First-principles data

Crystal  Space group  System  Theory  Defect formation energy [eV]
Ba6SiGeO10  I-42m  neutral O vacancy (next to 1 Si), 36-atom cell, from the pure elements  DFT-PBE  5.67